Computed values

formula & symmetry & functional & remark & magnetization M [μ_B/atom] \\
\hline
CdSn₃As₂ & P3m1 & r2SCAN+rVV10 & - & 0.00 \\
ZrPdB & Pnma & r²SCAN & - & 0.00 \\
Lu2B4O9 & C2 & r²SCAN & - & 0.00 \\
Hf₃S₅ & P2₁ & r2SCAN+rVV10 & - & 0.00 \\
CaCu₃GeTc₃O₁₂ & R3̄ & r2SCAN+U & - & 0.00 \\
BaZn₄O₅ & Pca2₁ & r²SCAN & - & 0.00 \\
Ta3Pt4C & R-3m & r²SCAN & - & 0.00 \\
Pb₃Ru₂O₈ & C2 & r²SCAN & the magnetic order is undecided & 0.00 \\
VWN3 & Pca21 & r2SCAN+rVV10 & - & 0.00 \\
Ta₂SiO₇ & P1̄ & r2SCAN+rVV10 & - & 0.00 \\
YRhGaSb3 & Cmcm & r2SCAN+rVV10 & - & 0.00 \\
Ni₃SnO₅ & Pc & r2SCAN+U+rVV10 & - & 0.22 \\